DFT results

[r2SCAN+rVV10] CuIn2PSe2 (I-4m2), (001) surface: ionization potential = 5.06 eV
[r2SCAN+rVV10] Ge3Se4 (P2_12_12_1), (100) face: ionization potential = 5.50 eV
[r2SCAN] wurtz-kesterite copper zinc silicon sulfide, (010) face: ionization potential = 5.25 eV
[r2SCAN+rVV10] Zn2CdS3 (Cmc2_1), (010) face: ionization potential = 6.21 eV
[r2SCAN] ZrMgNd2O6 (P2_1/c), (111) face (remark: 4f levels left out): ionization potential = 6.17 eV
[r2SCAN] BiAlO3 (Pcca), (010) surface: ionization potential = 4.86 eV
[r2SCAN+rVV10] antifluorite lithium selenide, (111) face: ionization potential = 4.74 eV
[r2SCAN+rVV10] SnZrO4 (I4_1/a), (001) face: ionization potential = 7.72 eV
[r2SCAN+rVV10] tricalcium aluminate (Ca3Al2O6) (I4/mmm), (001) face: ionization potential = 4.46 eV
[r2SCAN] HgInGaS4 (I-4), (100) surface: ionization potential = 6.59 eV
[r2SCAN] TiCaSe2 (R-3m), (10-14) face: ionization potential = 3.24 eV
[r2SCAN] half-Heusler lithium zinc nitride, (110) face: ionization potential = 3.57 eV